Task: estimate the r2SCAN+rVV10 result for the etch step (*O)3SiF + HF(g) + H2O(g) → (*O)2SiF2 + *OH + H2O(g) (HF breaking the Si-O back bond, with H2O as the proton's relay) on α-cristobalite SiO2(101) with 4.9 single silanols per nm² (1.63 nm² cell).
Answer: Si-F distance at the transition state (a bond that the reaction forms) 1.70 Å, O-H distance at the transition state (a bond that the reaction forms, shorter of two) 0.99 Å, O-H distance at the transition state (a bond that the reaction forms, longer of two) 1.22 Å, F-H distance at the transition state (a bond that the reaction breaks) 1.61 Å, O-H distance at the transition state (a bond that the reaction breaks) 1.20 Å and Si-O distance at the transition state (a bond that the reaction breaks) 1.74 Å

Q: What does r2SCAN+rVV10 give for the etch step (*Si)SiF3 + HF(g) + H2O(g) → *SiH + H2O(g) + SiF4(g) (HF breaking the last Si-Si back bond, with H2O as the proton's relay; once the site has reacted with 2 HF) on mono-H-terminated Si(100)-(2×1) (one H bonded to each dimer atom) (1.18 nm² surface cell)?
A: The Si-F distance at the transition state (a bond that the reaction forms) is 1.62 Å, the O-H distance at the transition state (a bond that the reaction forms) is 1.00 Å, the Si-H distance at the transition state (a bond that the reaction forms) is 3.47 Å, the F-H distance at the transition state (a bond that the reaction breaks) is 1.59 Å, the O-H distance at the transition state (a bond that the reaction breaks) is 1.03 Å and the Si-Si distance at the transition state (a bond that the reaction breaks) is 2.98 Å.